* Mn3Ga2Al2, thin (100)-oriented layer, thickness: approx. 8 Å, indexing: ordered cell, substitution: Sn for outermost Al: PBEsol mean nearest-neighbor separation 2.538 Å, thickness excluding van der Waals radii 7.239 Å, separation between a replacement atom and the closest atom in the rest of the thin film 2.717 Å
* full-Heusler ZrNi2Sn, (110) slab, d_slab = 4.4 Å: r²SCAN mean nearest-neighbor separation 2.555 Å, film thickness (nucleus to nucleus) 2.505 Å, min. internuclear distance 2.530 Å